Calculations on the (110) surface of rock-salt MgO (t_film = 6.0 Å) with r2SCAN yield an E_vac − E_CBM of 2.44 eV. Experimentally, MgO (Fm-3m) has an electron affinity of 1 eV.